rock-salt GaN (space group Fm-3m) | HSE06+BSE | real part of the complex refractive index at 589 nm with excitonic effects 2.827; vs lab value: GaN (wurtzite, P63mc): refractive index 2.4 (at 555 nm, 300 K)
LaTiIr2Ga (space group I-4m2) | r2SCAN meta-GGA | cell volume per atom 19.3 Å3/atom
orthorhombic AgAlO2, -3.6% biaxial (001) strain at constant perpendicular cell length | HISS+SOC | calculated minimum direct energy gap 3.499 eV
Ba2SrZn3O6 (space group C2) | rigid-ion Morse (force field) | cell volume per atom 16.4 Å3/atom
NiAs-type BaO (space group P63/mmc) | evGW0@PBEsol | calculated minimum direct energy gap 3.867 eV; vs lab value: BaO (NaCl type, Fm-3m): smallest direct gap 3.98 eV (single crystal, 2 K, direct gap at X point)
In4Ga2AsP3Sb2 (space group P1) | r2SCAN meta-GGA | E_f -0.31 eV/atom
In5AlSb6 (space group R3) | r2SCAN meta-GGA | conduction-band effective mass 0.03 m_0
MoB3 (space group R-3m), +1.6% biaxial strain in the (0001) plane | SCAN | near-Fermi-level density of states (DOS, window half-width ≈ 0.2 eV) 0.109 states/eV per atom
YInCu (space group I4mm) | DFT (PBEsol) | E_f -0.25 eV/atom
Pb2Hg4STe5 (space group P3m1) | r2SCAN meta-GGA | mass density 7.054 g/cc | mean nearest-neighbour (NN) spacing 2.861 Å | unit-cell parameter a 4.573 Å | lattice constant c 24.52 Å | ⟨d⟩ from the Pb site to its 4 NNs 3.105 Å
1:2 ordered perovskite Ba3CaTa2O9 | PET-MAD-S 1.6+D3(BJ) (machine-learned potential) | cell volume per atom 14.6 Å3/atom
PbCdSn2Se4 (space group Pmmm), +3.38% shear strain between [100] and [010] | SevenNet-0 (machine-learned potential) | energy relative to the unstrained structure 1.287 meV per atom | shear stress component 0.450 GPa
Ba2Fe2Rh2SbAs3 (space group C2) | HSE06 hybrid DFT | cell volume per atom 21.2 Å3/atom
Co2HfGe2 (space group I4/mmm) | HSE06 hybrid DFT | cell volume per atom 14.1 Å3/atom
CsNaCdSe2 (space group I-4m2) | BLYP | calculated minimum direct energy gap 1.211 eV
WMo2C3 (space group Cm) | PET-MAD-S 1.6 (machine-learned potential) (remark: without LO-TO splitting) | highest Γ-point phonon frequency 606 cm-1